First-principles data

Crystal; Symmetry; Theory; Refractive index at 589 nm (at 41° from c); Refractive index at 589 nm (along b); Refractive index at 589 nm (at 23° from a)
K2 Mg1 Pu1 Se4; P2/m, No. 10; r2SCAN+rVV10 shifted to the HSE06 gap; 2.37; 2.65; 2.96